DFT results

Crystal & Space group & Theory & Result \\
\hline
Li$_{2}$SnMg$_{2}$Te$_{4}$ & C2/m & GGA-PBEsol & mean electron mass 0.67 electron masses \\
chalcopyrite AgAlS2 & I-42d & SevenNet-l3i5 (machine-learned potential) & energy of formation -0.77 eV per atom \\